Computed values

Formula	Space group	Method	Remark	Energy of mixing from Ga2AlSbAs2 and In2AlSbAs2 in the P3m1 structure [meV/atom]
In4Ga2Al3Sb3As6	Cm	r2SCAN	doubtful: it includes the strain energy of another functional's geometry	3.235